{"formula": "orthorhombic PO2F", "sg": "P2_12_12_1", "xc": "r2SCAN+SOC", "valence spin splitting [meV]": 0.00, "conduction spin splitting [meV]": 0.00}
{"formula": "trigonal CoTaTe2", "sg": "P3m1", "xc": "r2SCAN+SOC", "valence spin splitting [meV]": 100, "conduction spin splitting [meV]": 150}